Calculated properties

## GaN, (Sc_Ga + In_Ga) complex, q = 0
r2SCAN meta-GGA results
remark: such values missed their lab check
initial-state ΔBE(N 1s) vs. defect-free crystal (single atom at r = 1.3 Å from defect center): -0.46 eV
initial-state ΔBE(N 1s) vs. defect-free crystal (single atom at r = 2.2 Å from defect center): -0.39 eV
ΔE_B(N 1s) relative to the perfect crystal (initial state, mean of 2 atoms 2.7 Å from the defect centre): -0.12 eV
ΔE_B(N 1s) relative to the perfect crystal (initial state, mean of 2 atoms 3.2 Å from the defect centre): -0.47 eV
initial-state ΔBE(N 1s) vs. defect-free crystal (single atom at r = 3.6 Å from defect center): -0.11 eV
initial-state ΔBE(N 1s) vs. defect-free crystal (single atom at r = 4.5 Å from defect center): 0.16 eV

## BN (space group F-43m), C on B's site next to C on B's site, charge 0
r2SCAN meta-GGA results
remark: such values missed their lab check
initial-state ΔBE(N 1s) vs. defect-free crystal (single atom at r = 1.3 Å from defect center): 2.15 eV
ΔE_B(N 1s) relative to the perfect crystal (initial state, mean of 4 atoms 1.9 Å from the defect centre): 1.37 eV
initial-state ΔBE(N 1s) vs. defect-free crystal (single atom at r = 2.4 Å from defect center): 0.32 eV
ΔE_B(N 1s) relative to the perfect crystal (initial state, mean of 2 atoms 3.0 Å from the defect centre): -2.15 eV